First-principles data

1. NiGeO3 (Cmcm): DFT (r2SCAN) crystallographic density Dx 6.327 g cm⁻³, nearest-neighbor distance averaged over all atoms 1.915 Å, a-axis lattice constant 2.826 Å, b 9.471 Å, c 7.034 Å, mean distance d_avg of the 8 nearest atoms from the Ni site 2.282 Å
2. silver indium sulfide (AgInS2) (P-4m2): DFT (r2SCAN) crystallographic density Dx 4.856 g cm⁻³, nearest-neighbor distance averaged over all atoms 2.503 Å [lab value: AgInS2 (chalcopyrite, I-42d): density = 5 g/cm³ (low-temperature form)]
3. ScCu7O12 (Im-3), +1.5% biaxial strain in the (110) plane: DFT (r2SCAN) crystallographic density Dx 6.002 g cm⁻³, nearest-neighbor distance averaged over all atoms 1.911 Å, shortest bond length from O to its first coordination sphere 1.851 Å, longest O–neighbour distance in the first coordination sphere 1.961 Å, εzz (z normal to the (110) plane) -1.476 %
4. La2CCl2 (P-3m1): rVV10 crystallographic density Dx 4.563 g cm⁻³, nearest-neighbor distance averaged over all atoms 2.830 Å, a-axis lattice constant 4.039 Å, c 9.293 Å, mean distance d_avg of the 6 nearest atoms from the La site 2.848 Å
5. AgCuAl2Se4 (Amm2): hybrid DFT (HSE06) crystallographic density Dx 4.816 g cm⁻³, nearest-neighbor distance averaged over all atoms 2.439 Å
6. IrCo (Pm-3m): DFT (r2SCAN) (remark: not the ground state) crystallographic density Dx 15.86 g cm⁻³, nearest-neighbor distance averaged over all atoms 2.575 Å, a-axis lattice constant 2.974 Å, mean distance d_avg of the 8 nearest atoms from the Co site 2.575 Å
7. YSeO3F (P-1): DFT-PBEsol crystallographic density Dx 4.074 g cm⁻³, nearest-neighbor distance averaged over all atoms 1.865 Å, a-axis lattice constant 4.328 Å, b 6.482 Å, c 6.927 Å, mean distance d_avg of the 7 nearest atoms from the Y site 2.273 Å
8. ordered SrTe0.8Se0.2 (C2/m): hybrid DFT (HSE06) crystallographic density Dx 4.718 g cm⁻³, nearest-neighbor distance averaged over all atoms 3.264 Å, a-axis lattice constant 15.52 Å, b 4.673 Å, c 11.46 Å, angle between the a and c axes of the conventional cell 119.5 degrees